compound	system	theory	remark	isotropic ¹³C hyperfine coupling a [MHz]	axial ¹³C hyperfine coupling b (A∥ = a + 2b) [MHz]
diamond (C)	substitutional Mn atom, charge 0, spin 1/2, about D2d symmetry, nucleus: C with 3 C at 1.51 Å and 1 Mn at 1.76 Å, 1.76 Å from the atom with the most spin, mean of 4 alike	r²SCAN on HSE06 geometries	in a test radical the isotropic part was over 25% off the all-electron value	-20.4	-0.84